Calculated properties

Formula; System; Functional; Remark; TS distance between the H and C atoms that become bonded [Å]; TS distance between the Co and O atoms that become bonded [Å]; d(O–H) at the TS (bond cleaved) [Å]; Length of the shortest of 5 scissile Co–C bonds in the TS geometry [Å]; Length of the longest of 5 scissile Co–C bonds in the TS geometry [Å]; Lower bound on the imaginary frequency of the transition state [cm⁻¹]
hydroxylated α-cristobalite SiO2(101) with 4.9 single silanols per nm²; "reaction O-Co(C5H5)* + H2O → O-Co(OH)* + CpH (co-reactant's ligand exchange; following O-H* + CoCp2 → O-Co(C5H5)* + CpH; the grafted Co is bonded to one O and one OH of the surface), 1.63 nm² simulation cell"; r2SCAN+rVV10; "the reference surface isn't in its lowest form; the reference surface relaxed to a lower form"; 1.31; 1.88; 1.35; 2.27; 3.35; 995